Relaxed structures from a DFT study of these cases:
- a C dangling bond (backed by three Si) with added Cl near the interface of Al2O3 on 4H-SiC(0001)
- a C dangling bond (backed by three Si) near the interface of Al2O3 on 4H-SiC(0001)

They can include metastable forms and reference structures, such as a clean host or a free molecule. Learned potentials proposed many of the starting structures, and made any amorphous part.

A periodic cell (Al50C75ClH3O81Si75, charge -1, net moment 1 μB), relaxed in HSE06:
285
Lattice="11.0974 0 0 -0.4268 11.0892 0 0.2194 0.2714 24.2736" pbc="T T T"
C 8.167 0.844 0.147
C 10.33 3.163 0.213
C 7.313 3.794 0.236
C 4.294 4.519 0.192
C 6.437 6.736 0.198
C 0.013 0.135 0.319
C 3.429 7.643 0.349
C 0.411 8.356 0.273
C 8.595 8.969 0.341
C 5.561 9.702 0.256
C 5.176 1.598 0.368
C 2.235 2.431 0.366
C 1.308 5.334 0.366
C 2.594 10.598 0.366
C 9.448 6.047 0.549
Si 6.475 0.328 0.839
Si 0.466 1.913 0.83
Si 8.611 2.578 0.8
Si 4.719 6.276 0.787
Si 6.836 8.472 0.848
Si 5.609 3.346 0.878
Si 7.701 5.522 0.864
Si 1.685 7.126 0.859
Si 8.963 10.747 0.923
Si 3.494 1.177 1.043
Si 2.645 4.146 1.003
Si 10.722 4.81 1.048
Si 9.885 7.786 1.011
Si 3.903 9.322 0.987
Si 0.886 10.016 0.967
C 8.605 2.591 2.734
C 4.722 6.306 2.729
C 6.464 0.375 2.764
C 0.491 1.863 2.754
C 5.603 3.35 2.78
C 7.724 5.55 2.782
C 1.747 7.056 2.779
C 6.88 8.501 2.763
C 0.911 10.015 2.837
C 9.003 10.731 2.806
C 3.474 1.152 2.882
C 2.619 4.103 2.858
C 10.727 4.814 2.89
C 9.875 7.778 2.873
C 3.884 9.3 2.854
Si 1.758 0.645 3.449
Si 9.871 1.373 3.402
Si 6.895 2.105 3.382
Si 8.996 4.312 3.423
Si 6.011 5.079 3.399
Si 3.036 5.839 3.426
Si 8.15 7.275 3.423
Si 5.168 8.027 3.4
Si 2.185 8.773 3.449
Si 10.293 9.515 3.45
Si 7.298 10.23 3.412
Si 3.913 2.877 3.464
Si 0.914 3.575 3.455
Si 0.062 6.554 3.469
Si 4.342 11 3.459
C 1.76 0.635 5.332
C 9.876 1.376 5.304
C 6.887 2.111 5.288
C 3.904 2.861 5.343
C 0.913 3.577 5.338
C 9.009 4.323 5.315
C 6.02 5.078 5.3
C 3.04 5.821 5.322
C 0.063 6.546 5.347
C 8.159 7.282 5.314
C 5.172 8.023 5.304
C 2.186 8.762 5.338
C 10.299 9.51 5.331
C 7.308 10.236 5.306
C 4.329 10.99 5.339
Si 6.465 0.386 5.93
Si 3.47 1.129 5.949
Si 8.586 2.601 5.928
Si 5.617 3.351 5.931
Si 10.723 4.815 5.946
Si 7.731 5.561 5.932
Si 4.747 6.307 5.942
Si 9.868 7.779 5.941
Si 6.878 8.513 5.933
Si 3.899 9.258 5.949
Si 9.015 10.738 5.933
Si 0.481 1.857 5.953
Si 2.619 4.091 5.95
Si 1.766 7.04 5.97
Si 0.909 9.995 5.954
C 6.461 0.383 7.806
C 3.47 1.122 7.827
C 0.489 1.85 7.833
C 8.584 2.599 7.814
C 5.619 3.351 7.816
C 2.62 4.084 7.835
C 10.726 4.813 7.829
C 7.742 5.563 7.812
C 4.749 6.304 7.828
C 9.871 7.779 7.816
C 6.88 8.514 7.813
C 3.899 9.259 7.84
C 0.915 9.983 7.833
C 9.02 10.735 7.815
C 1.767 7.03 7.854
Si 8.16 0.869 8.436
Si 5.186 1.62 8.426
Si 10.296 3.08 8.438
Si 8.585 9.005 8.446
Si 11.161 0.117 8.458
Si 2.199 2.356 8.456
Si 7.322 3.853 8.459
Si 4.333 4.577 8.452
Si 1.334 5.303 8.478
Si 9.446 6.059 8.454
Si 6.463 6.788 8.457
Si 3.475 7.537 8.483
Si 0.476 8.258 8.468
Si 5.615 9.75 8.461
Si 2.613 10.488 8.476
C 8.153 0.861 10.321
C 5.186 1.627 10.291
C 10.29 3.058 10.308
C 4.337 4.568 10.346
C 9.459 6.064 10.325
C 6.465 6.782 10.328
C 8.581 9.005 10.319
C 10.742 11.184 10.345
C 2.208 2.357 10.357
C 7.333 3.864 10.369
C 1.332 5.283 10.384
C 3.471 7.546 10.384
C 0.474 8.241 10.352
C 5.624 9.757 10.351
C 2.607 10.495 10.377
Si 6.447 0.398 10.949
Si 3.494 1.134 10.944
Si 0.487 1.835 10.909
Si 8.582 2.576 10.887
Si 5.633 3.34 10.92
Si 9.012 10.716 10.914
Si 2.633 4.078 10.952
Si 10.687 4.788 10.959
Si 7.775 5.614 11.025
Si 4.771 6.305 10.958
Si 1.753 7.015 10.97
Si 9.851 7.783 10.971
Si 6.88 8.497 10.994
Si 3.925 9.287 10.98
Si 0.91 9.937 11.01
H 0.523 1.801 12.381
H 4.76 6.263 12.445
O 8.481 2.48 12.543
O 10.534 4.654 12.534
O 9.062 10.746 12.548
O 6.301 0.563 12.599
O 3.652 1.23 12.615
O 5.632 3.235 12.59
O 2.797 4.046 12.631
O 7.918 5.777 12.641
O 1.771 6.968 12.609
O 9.704 7.915 12.621
O 6.891 8.35 12.587
O 3.972 9.495 12.588
O 0.862 9.694 12.651
Al 4.071 2.903 13.517
Al 4.372 11.003 13.465
Al 8.029 7.41 13.56
Al 6.93 2.267 13.665
Al 9.379 3.976 13.675
Al 10.066 9.368 13.749
Al 9.573 0.965 13.808
Al 1.828 8.37 13.787
Al 2.55 5.274 14.031
O 10.352 2.52 14.158
O 7.731 3.693 14.543
O 10.419 11.009 14.492
O 7.965 0.98 14.611
O 5.091 1.826 14.579
O 8.587 8.864 14.644
O 2.613 9.932 14.624
O 3.945 4.279 14.743
O 2.756 6.93 14.742
O 0.336 8.632 14.824
Al 1.045 10.892 14.919
O 1.981 1.5 14.953
O 1.251 4.4 14.98
O 9.754 5.114 15.048
Al 0.7 2.654 15.136
O 5.104 10.505 15.135
O 7.612 6.732 15.227
Al 7.938 5.046 15.687
Al 6.689 11.133 15.793
Al 0.116 5.382 15.969
Al 3.783 9.51 16.001
Al 4.72 1.23 16.219
Al 8.063 8.295 16.265
Al 4.442 4.244 16.432
Al 2.873 7.066 16.513
O 0.957 6.76 16.647
O 4.556 7.947 16.561
O 10.926 2.236 16.684
O 6.21 4.236 16.734
Al 0.313 8.473 16.679
O 0.546 10.508 16.672
O 6.372 1.302 16.885
O 2.279 8.753 16.893
O 7.365 9.974 16.9
O 3.438 10.987 17.031
O 4.008 2.623 17.114
O 3.241 5.378 17.197
O 9.635 8.348 17.184
O 8.81 4.953 17.299
Al 0.225 0.792 17.593
O 0.305 4.552 17.566
Al 6.846 2.842 17.694
O 7.139 7.383 17.689
Al 9.999 3.458 17.775
Al 1.913 10.301 17.884
O 8.518 2.496 18.098
Al 5.361 7.688 18.193
Al 1.853 4.989 18.311
Al 8.422 6.332 18.34
O 1.827 0.931 18.419
Al 3.241 1.98 18.578
O 9.668 11.165 18.616
O 0.537 8.805 18.659
Al 7.079 10.23 18.681
O 5.493 9.47 18.823
O 3.697 7.562 19.012
Al 9.843 8.862 19.039
O 2.336 3.425 19.158
O 10.589 2.628 19.322
O 6.12 3.284 19.337
O 9.62 7.056 19.426
O 2.63 9.813 19.411
O 4.547 1.078 19.512
Al 9.161 1.381 19.463
O 5.529 6.263 19.506
Al 2.022 8.041 19.47
O 7.349 0.732 19.588
O 1.607 6.176 19.575
O 8.13 9.213 19.608
Al 4.233 10.371 19.642
O 8.045 5.242 19.73
Al 6.393 4.891 20.013
Al 0.977 2.877 20.185
Al 5.962 1.894 20.446
Al 4.237 6.919 20.635
Al 9.091 6.127 20.87
O 10.031 9.627 21.046
O 9.655 1.052 21.226
O 1.528 1.468 21.157
O 0.751 4.243 21.237
O 2.581 7.709 21.233
O 3.579 5.348 21.447
Al 1.813 5.822 21.373
Al 8.338 9.111 21.427
O 4.295 10.129 21.391
Al -0.203 11.252 21.417
O 4.517 2.505 21.624
O 8.04 7.309 21.661
O 1.142 9.888 21.732
O 7.249 2.256 21.802
O 6.398 4.971 21.849
O 5.446 7.757 21.751
Cl 10.936 7.024 21.882
O 9.231 4.664 22.03
O 7.069 10.27 21.998
Al 2.75 9.385 22.084
Al 3.061 1.5 22.162
Al 8.268 0.819 22.386
Al 6.625 6.718 22.515
Al 7.673 3.865 22.557
Al 4.113 4.081 22.593
Al 5.465 9.455 22.581
Al 10.888 4.327 22.732
Al 10.916 9.219 22.774
O 2.722 2.892 23.203
O 1.343 5.318 23.224
O 9.13 9.072 23.208
O 2.841 11.128 23.179
O 10.718 11.143 23.197
O 3.722 8.574 23.327
H 5.362 1.846 23.549

A periodic cell (Al50C75ClH3O81Si75, charge -2), relaxed in HSE06:
285
Lattice="11.0974 0 0 -0.4268 11.0892 0 0.2194 0.2714 24.2736" pbc="T T T"
C 8.182 0.828 0.15
C 10.34 3.169 0.229
C 7.326 3.781 0.233
C 4.308 4.514 0.199
C 6.466 6.72 0.198
C 0.025 0.127 0.32
C 9.51 5.98 0.344
C 0.431 8.341 0.261
C 8.618 8.938 0.33
C 5.576 9.695 0.256
C 5.187 1.593 0.37
C 2.243 2.431 0.371
C 1.326 5.346 0.4
C 3.451 7.637 0.358
C 2.602 10.594 0.372
Si 6.49 0.322 0.837
Si 0.464 1.919 0.818
Si 8.634 2.576 0.794
Si 7.805 5.517 0.825
Si 4.748 6.268 0.787
Si 6.856 8.456 0.836
Si 5.63 3.343 0.877
Si 1.703 7.125 0.872
Si 9.89 7.673 0.949
Si 8.978 10.72 0.917
Si 3.502 1.175 1.042
Si 2.652 4.147 1.007
Si 3.918 9.317 0.986
Si 0.891 9.999 0.963
Si 10.7 4.838 1.066
C 8.615 2.583 2.738
C 4.736 6.3 2.731
C 6.476 0.368 2.765
C 0.503 1.856 2.753
C 5.615 3.343 2.782
C 7.736 5.539 2.767
C 1.762 7.056 2.792
C 9.888 7.761 2.841
C 6.894 8.492 2.757
C 0.921 10.005 2.836
C 9.015 10.72 2.803
C 3.484 1.147 2.883
C 2.632 4.097 2.864
C 10.747 4.804 2.91
C 3.897 9.296 2.857
Si 1.764 0.638 3.441
Si 9.882 1.365 3.394
Si 6.908 2.1 3.378
Si 9.009 4.31 3.416
Si 6.035 5.075 3.388
Si 3.049 5.834 3.424
Si 8.168 7.258 3.403
Si 5.183 8.02 3.393
Si 2.196 8.768 3.449
Si 10.299 9.49 3.429
Si 7.311 10.22 3.404
Si 3.925 2.873 3.461
Si 0.923 3.569 3.455
Si 0.069 6.546 3.464
Si 4.354 10.996 3.456
C 1.768 0.628 5.33
C 9.885 1.368 5.303
C 6.895 2.104 5.29
C 3.914 2.855 5.345
C 0.925 3.568 5.343
C 9.017 4.316 5.316
C 6.03 5.072 5.298
C 3.05 5.815 5.325
C 0.072 6.542 5.349
C 8.169 7.275 5.307
C 5.182 8.017 5.302
C 2.196 8.758 5.341
C 10.307 9.5 5.321
C 7.316 10.229 5.303
C 4.338 10.985 5.339
Si 6.474 0.381 5.925
Si 3.478 1.123 5.944
Si 0.491 1.85 5.948
Si 8.595 2.595 5.923
Si 5.627 3.347 5.926
Si 2.628 4.084 5.948
Si 10.733 4.809 5.938
Si 7.74 5.555 5.924
Si 4.757 6.299 5.936
Si 9.875 7.773 5.933
Si 6.89 8.505 5.924
Si 3.909 9.253 5.944
Si 0.915 9.988 5.945
Si 9.025 10.73 5.922
Si 1.773 7.035 5.965
C 6.467 0.378 7.805
C 3.475 1.117 7.826
C 0.495 1.845 7.832
C 8.591 2.594 7.814
C 5.625 3.346 7.816
C 2.627 4.079 7.837
C 10.733 4.808 7.828
C 7.748 5.558 7.811
C 4.756 6.298 7.828
C 9.876 7.774 7.812
C 6.887 8.509 7.81
C 3.907 9.255 7.839
C 0.92 9.978 7.829
C 9.026 10.729 7.811
C 1.774 7.026 7.853
Si 8.166 0.864 8.431
Si 5.191 1.615 8.423
Si 10.302 3.075 8.433
Si 9.453 6.054 8.448
Si 8.591 9.001 8.44
Si 11.166 0.112 8.453
Si 2.204 2.352 8.454
Si 7.327 3.848 8.456
Si 4.34 4.572 8.452
Si 1.341 5.298 8.475
Si 6.47 6.783 8.452
Si 3.482 7.533 8.479
Si 0.481 8.254 8.461
Si 5.622 9.745 8.456
Si 2.618 10.483 8.469
C 8.155 0.856 10.32
C 5.189 1.624 10.291
C 10.293 3.055 10.306
C 9.464 6.061 10.323
C 6.47 6.778 10.325
C 0.477 8.239 10.346
C 8.585 9.002 10.316
C 5.628 9.754 10.348
C 10.744 11.182 10.342
C 2.211 2.355 10.358
C 7.335 3.86 10.371
C 4.34 4.564 10.35
C 1.336 5.282 10.385
C 3.476 7.542 10.38
C 2.61 10.491 10.372
Si 6.448 0.395 10.95
Si 3.495 1.129 10.941
Si 0.489 1.832 10.906
Si 8.586 2.571 10.883
Si 5.633 3.335 10.924
Si 9.014 10.713 10.91
Si 2.636 4.076 10.954
Si 10.691 4.785 10.955
Si 7.779 5.611 11.022
Si 4.775 6.303 10.956
Si 1.756 7.016 10.966
Si 9.856 7.781 10.966
Si 6.883 8.493 10.989
Si 3.928 9.283 10.975
Si 0.912 9.935 11.003
H 0.522 1.798 12.38
H 4.765 6.265 12.444
O 8.483 2.474 12.542
O 10.538 4.647 12.531
O 9.059 10.746 12.546
O 6.296 0.563 12.601
O 3.647 1.224 12.612
O 5.626 3.225 12.598
O 2.796 4.044 12.637
O 7.924 5.774 12.639
O 1.768 6.981 12.602
O 9.707 7.915 12.617
O 6.893 8.346 12.582
O 3.973 9.489 12.582
O 0.859 9.699 12.644
Al 4.059 2.888 13.525
Al 4.364 10.994 13.475
Al 8.032 7.411 13.557
Al 6.93 2.262 13.66
Al 9.378 3.977 13.67
Al 10.064 9.374 13.743
Al 9.565 0.967 13.807
Al 1.827 8.375 13.782
Al 2.546 5.261 14.048
O 10.344 2.522 14.165
O 7.725 3.695 14.536
O 10.414 11.015 14.487
O 7.955 0.983 14.612
O 5.061 1.802 14.591
O 8.586 8.866 14.636
O 2.617 9.94 14.61
O 2.749 6.921 14.743
O 3.934 4.263 14.758
O 0.338 8.652 14.818
O 1.972 1.501 14.95
Al 1.039 10.889 14.917
O 1.24 4.397 14.988
O 9.751 5.121 15.036
Al 0.691 2.653 15.146
O 5.118 10.467 15.116
O 7.609 6.735 15.219
Al 7.939 5.05 15.675
Al 6.666 11.139 15.791
Al 0.104 5.385 15.975
Al 3.786 9.506 15.99
Al 4.686 1.257 16.248
Al 8.055 8.312 16.262
Al 4.421 4.247 16.455
Al 2.852 7.068 16.518
O 0.937 6.773 16.632
O 4.541 7.938 16.559
O 10.926 2.248 16.698
O 6.19 4.23 16.74
Al 0.304 8.486 16.68
O 0.54 10.515 16.669
O 6.35 1.311 16.883
O 2.27 8.76 16.875
O 7.356 9.987 16.895
O 3.437 10.981 17.01
O 3.971 2.635 17.152
O 3.215 5.378 17.208
O 9.627 8.375 17.172
O 8.802 4.958 17.282
Al 0.225 0.799 17.6
O 0.294 4.567 17.575
Al 6.834 2.844 17.706
O 7.118 7.395 17.671
Al 9.992 3.469 17.794
Al 1.916 10.307 17.873
O 8.508 2.507 18.097
Al 5.342 7.695 18.195
Al 1.837 4.988 18.341
Al 8.383 6.33 18.321
O 1.828 0.926 18.41
Al 3.203 2.001 18.633
O 9.656 11.194 18.61
O 0.529 8.8 18.651
Al 7.071 10.241 18.678
O 5.483 9.481 18.815
O 3.683 7.578 19.013
Al 9.835 8.858 19.041
O 2.286 3.436 19.216
O 6.098 3.282 19.341
O 10.564 2.665 19.353
O 9.59 7.051 19.387
O 2.622 9.819 19.401
O 4.529 1.079 19.519
Al 9.152 1.395 19.474
O 5.503 6.262 19.494
Al 2.011 8.05 19.491
O 7.336 0.743 19.578
O 1.615 6.183 19.59
O 8.123 9.223 19.596
O 8.001 5.251 19.699
Al 4.223 10.37 19.651
Al 6.361 4.892 20.017
Al 0.911 2.946 20.287
Al 5.948 1.893 20.457
Al 4.225 6.924 20.642
Al 9.059 6.13 20.842
O 10.029 9.635 21.017
O 9.644 1.045 21.227
O 1.508 1.491 21.17
O 2.59 7.725 21.243
O 0.678 4.316 21.316
Al 1.803 5.83 21.413
Al 8.338 9.121 21.423
O 4.292 10.125 21.395
Al -0.209 11.255 21.42
O 3.572 5.35 21.451
O 4.509 2.506 21.622
O 8.024 7.324 21.628
O 1.143 9.892 21.714
O 7.235 2.247 21.802
O 6.368 4.967 21.847
Cl 10.948 7.07 21.762
O 5.444 7.75 21.752
O 9.164 4.675 21.967
O 7.061 10.273 21.987
Al 2.746 9.392 22.108
Al 3.046 1.512 22.173
Al 8.264 0.817 22.395
Al 6.637 6.719 22.519
Al 7.657 3.864 22.555
Al 4.124 4.091 22.6
Al 5.466 9.447 22.584
Al 10.768 4.59 22.843
Al 10.926 9.207 22.773
O 2.732 2.908 23.209
O 9.134 9.088 23.184
O 2.835 11.129 23.18
O 10.734 11.133 23.195
O 1.356 5.409 23.251
O 3.734 8.577 23.336
H 5.371 1.841 23.552
